DFT results

[r2SCAN+rVV10] amorphous SnGaInWOx (Sn:Ga:In:W = 47:22:22:9) (remark: a learned potential made the glass): mean Born charge of Ga = 3.14 e, mean Born charge of In = 3.44 e, mean Born charge of O = -2.08 e, mean Born charge of Sn = 4.12 e, mean Born charge of W = 5.60 e
[r2SCAN+rVV10] amorphous Si-Al-O-N (cation ratio Si:Al = 88:12, N/(N+O) = 0.37) (remark: a learned potential made the glass): mean Born charge of Al = 2.75 e, mean Born charge of N = -2.14 e, mean Born charge of O = -1.80 e, mean Born charge of Si = 3.21 e
[r2SCAN+rVV10] amorphous InZnZrHfOx (In:Zn:Zr:Hf = 32:30:23:15) (remark: a learned potential made the glass): mean Born charge of Hf = 5.00 e, mean Born charge of In = 3.35 e, mean Born charge of O = -2.36 e, mean Born charge of Zn = 2.20 e, mean Born charge of Zr = 5.01 e
[r2SCAN+rVV10] amorphous AlGeSiSrOx (Al:Ge:Si:Sr = 34:31:30:5) (remark: a learned potential made the glass): mean Born charge of Al = 2.73 e, mean Born charge of Ge = 3.28 e, mean Born charge of O = -1.70 e, mean Born charge of Si = 3.19 e, mean Born charge of Sr = 2.45 e
[r2SCAN+rVV10] amorphous AsS (atomic ratio As:S = 30:70) (remark: a learned potential made the glass): mean Born charge of As = 1.80 e, mean Born charge of S = -0.77 e
[r2SCAN+rVV10] amorphous Ge–As–Se (35 at.% Ge, 17 at.% As and 48 at.% Se) (remark: a learned potential made the glass): mean Born charge of As = 0.14 e, mean Born charge of Ge = 2.15 e, mean Born charge of Se = -1.62 e
[r2SCAN+rVV10] amorphous As30Se50Te20 (remark: a learned potential made the glass): mean Born charge of As = 1.88 e, mean Born charge of Se = -1.31 e, mean Born charge of Te = 0.40 e
[r2SCAN+rVV10] amorphous Ga20Ge18S50Se12 (remark: a learned potential made the glass): mean Born charge of Ga = 2.46 e, mean Born charge of Ge = 2.55 e, mean Born charge of S = -1.58 e, mean Born charge of Se = -1.35 e
[r2SCAN+rVV10] amorphous Si73Al17Ge10 oxide (remark: a learned potential made the glass; the cells have voids): mean Born charge of Al = 2.64 e, mean Born charge of Ge = 3.10 e, mean Born charge of O = -1.62 e, mean Born charge of Si = 3.21 e
[r2SCAN+rVV10] amorphous Al40Si40Ca20 oxide (remark: a learned potential made the glass): mean Born charge of Al = 2.64 e, mean Born charge of Ca = 2.38 e, mean Born charge of O = -1.73 e, mean Born charge of Si = 3.09 e
[r2SCAN+rVV10] amorphous SnGeWOx (Sn:Ge:W = 52:28:20) (remark: a learned potential made the glass): mean Born charge of Ge = 3.58 e, mean Born charge of O = -1.96 e, mean Born charge of Sn = 4.15 e, mean Born charge of W = 5.52 e
[r2SCAN+rVV10] amorphous BiNbTaTiOx (Bi:Nb:Ta:Ti = 70:14:9:7) (remark: a learned potential made the glass): mean Born charge of Bi = 4.24 e, mean Born charge of Nb = 5.85 e, mean Born charge of O = -2.63 e, mean Born charge of Ta = 6.13 e, mean Born charge of Ti = 4.49 e